crystal & system & functional & remark & net Bader charge of the reacting W atom at the TS [e] & net Bader charge of the reacting O atom at the TS [e] & net Bader charge of the reacting Mo atom at the TS [e] & net Bader charge of the reacting F atom at the TS [e] \\
\hline
clean tungsten (110) surface & reaction [C5H7O2]* + MoOF4 → F* + [C5H7O2]MoOF3* at a full inhibitor layer of acetylacetone (enol) (bound by Hacac → C5H7O2* + ½ H2; 2.7 per nm²), 1.48 nm² supercell & r2SCAN+rVV10 & an unconfirmed saddle & 0.30 & -1.15 & 2.60 & -0.76 \\